Simulation summary

At the G0W0 with the Bethe-Salpeter equation (from r2SCAN) level, Tl4TeO5 (P-1) shows a lowest direct exciton energy (G0W0+BSE) of 2.62 eV and a theoretical excitonic binding energy entering the optical bandgap of 0.23 eV.
At the G0W0 with the Bethe-Salpeter equation (from r2SCAN) level, BaAlH₅ (Pna2₁, No. 33) shows a lowest direct exciton energy (G0W0+BSE) of 4.51 eV and a theoretical excitonic binding energy entering the optical bandgap of 0.37 eV.
According to G0W0 with the Bethe-Salpeter equation (from r2SCAN), Li₃Ga₂AlO₆ (C2/m, No. 12) has a lowest direct exciton energy (G0W0+BSE) of 7.39 eV and a theoretical excitonic binding energy entering the optical bandgap of 0.52 eV.
At the G0W0 with the Bethe-Salpeter equation (from r2SCAN) level, CsN₃ (C2/m, No. 12) shows a lowest direct exciton energy (G0W0+BSE) of 4.69 eV and a theoretical excitonic binding energy entering the optical bandgap of 3.07 eV.
According to G0W0 with the Wannier-Mott model (from r2SCAN), InSnBr3 (Cmcm) has a lowest direct exciton energy (G0W0+BSE) of 2.95 eV.
According to G0W0 with the Bethe-Salpeter equation (from r2SCAN), cristobalite-like BPO₄ has a lowest direct exciton energy (G0W0+BSE) of 10.24 eV and a theoretical excitonic binding energy entering the optical bandgap of 1.28 eV.
According to G0W0 with the Bethe-Salpeter equation (from r2SCAN), Li3AuC4 (C2/m) has a lowest direct exciton energy (G0W0+BSE) of 4.21 eV and a theoretical excitonic binding energy entering the optical bandgap of 0.63 eV.
At the G0W0 with the Bethe-Salpeter equation (from r2SCAN) level, K₂Ni(O₂)₂ (Immm, No. 71) shows a lowest direct exciton energy (G0W0+BSE) of 0.95 eV and a first singlet exciton binding energy using G0W0 levels of 3.62 eV.
According to G0W0 with the Wannier-Mott model (from r2SCAN), RuSi₄P₄ (P1, No. 1) has a lowest direct exciton energy (G0W0+BSE) of 2.37 eV.
At the G0W0 with the Bethe-Salpeter equation (from r2SCAN) level, Ba₂MgB₆O₁₂ (R3̄m, No. 166) shows a lowest direct exciton energy (G0W0+BSE) of 7.69 eV and a theoretical excitonic binding energy entering the optical bandgap of 1.09 eV.
According to G0W0 with the Bethe-Salpeter equation (from r2SCAN), LiBa₂B₅O₁₀ (P2₁/m, No. 11) has a lowest direct exciton energy (G0W0+BSE) of 6.87 eV and a theoretical excitonic binding energy entering the optical bandgap of 1.33 eV.
At the G0W0 with the Bethe-Salpeter equation (from r2SCAN) level, Cs₂Li₂TiO₄ (P1̄, No. 2) shows a lowest direct exciton energy (G0W0+BSE) of 5.30 eV and a theoretical excitonic binding energy entering the optical bandgap of 1.31 eV.